{"compound": "hexagonal CdS(10-10) deposited on SrF2(111)", "method": "r²SCAN+rVV10 with HSE06 band edges", "hole barrier from CdS into SrF2 [eV]": 3.60, "electron barrier from SrF2 into CdS [eV]": -3.28}
{"compound": "Ba5Ta4O15(0001)/PbS(100) interface", "method": "r²SCAN+rVV10", "separation work [J/m^2]": 0.526, "d_min (film–substrate) [Å]": 2.58, "interface dipole Δ [eV]": -1.40}
{"compound": "La2O2S(0001) deposited on trigonal Pr2O3(0001)", "method": "r²SCAN+rVV10 with HSE06 band edges", "remark": "4f levels left out", "hole barrier from La2O2S into Pr2O3 [eV]": 0.858, "electron barrier from Pr2O3 into La2O2S [eV]": -0.255}
{"compound": "ZnGa2O4(111)/InGaO3(0001) interface", "method": "r²SCAN+rVV10", "separation work [J/m^2]": 2.54, "d_min (film–substrate) [Å]": 1.81, "interface dipole Δ [eV]": -0.924}
{"compound": "cubic CdS(100)/Al4CO4(010) interface", "method": "r²SCAN+rVV10", "separation work [J/m^2]": 1.25, "d_min (film–substrate) [Å]": 1.89, "interface dipole Δ [eV]": 0.743}
{"compound": "GaSb(111)B contacted by Ti3O(0001), coincidence cell 2", "method": "r²SCAN+rVV10 with HSE06 band edges", "remark": "this method failed a lab check: a barrier's change between two metals on one substrate", "n-SBH [eV]": 0.699, "p-SBH [eV]": -0.0845}
{"compound": "Hf(0001) in contact with HfO2(−111) (baddeleyite type)", "method": "r²SCAN+rVV10", "interface distance d_int [Å]": 1.56}
{"compound": "Cs2TeCl6(110)/c-BN(110) interface", "method": "r²SCAN+rVV10", "separation work [J/m^2]": 0.231, "d_min (film–substrate) [Å]": 2.35, "interface dipole Δ [eV]": -0.526}
{"compound": "Fe6Be2N", "space_group": "Fm-3m, #225", "method": "r2SCAN meta-GGA", "maximum magnetic moment on an individual atom [μ_B]": 2.41, "spontaneous magnetization [T]": 0.00, "unsigned degree of spin polarisation at E_F [%]": 0.00, "lowest energy among non-FM spin configurations, referenced to FM [meV per magnetic atom]": -16}
{"compound": "TaSb2(001)/KBr(110) interface", "method": "r²SCAN+rVV10", "remark": "this method failed a lab check: work of separation", "separation work [J/m^2]": 0.323}
{"compound": "Hf3TaO", "space_group": "Pm-3m, #221", "method": "r2SCAN meta-GGA", "enthalpy of formation [eV/atom]": -1.08}
{"compound": "LaOBr(001)/PbBrF(001) interface", "method": "r²SCAN+rVV10", "separation work [J/m^2]": 0.466, "d_min (film–substrate) [Å]": 3.37, "interface dipole Δ [eV]": 0.0305}